Q: What does r2SCAN+D3(BJ) give for alpha-LiAlO$_{2}$ in No. 166 (P = 12 GPa)?
A: The mean electron mass is 0.57 electron masses.

Task: estimate the SevenNet-0 (machine-learned potential) result for NaMnH$_{3}$ in No. 221 (-0.75% (111) biaxial strain) (remark: not the ground state).
Answer: energy relative to the unstrained cell 0.299 meV/atom and mean in-plane stress, positive in tension -0.707 GPa